Computed values

compound & space group & theory & result \\
\hline
orthorhombic Al$_9$Co$_3$Nd$_2$ & Cmcm & r2SCAN & bulk modulus 114 GPa \\
orthorhombic Li$_2$GeO$_3$ & Cmc2$_1$ & r2SCAN & shear modulus 45 GPa; Young's modulus 112 GPa \\
CoPt3 & Pm-3m & PBEsol+DMFT at 600 K with a fixed double counting, paramagnetic & paramagnet's gap by DMFT 0.0 eV; largest instantaneous local moment along one axis by DMFT 1.98 μB; paramagnet's largest lasting local moment along one axis by DMFT 1.74 μB \\
PbZrO4 & I41/a & PBEsol & energy of formation -2.16 eV per atom \\
cubic Ta$_2$Ca$_2$O$_7$ & Fd$\bar{3}$m & r2SCAN & bulk modulus 164 GPa \\
C7H7N2SBr & C2/c & G₀W₀@r²SCAN & computed excess of the least direct gap over the band gap by G0W0, before the exciton 0.10 eV \\
tetragonal Tc$_3$P & I$\bar{4}$2m & r2SCAN & bulk modulus 272 GPa \\
monoclinic ZnPtY$_2$(10$\bar{1}$) & P2$_1$/m & r2SCAN & surface energy 1.16 J/m² \\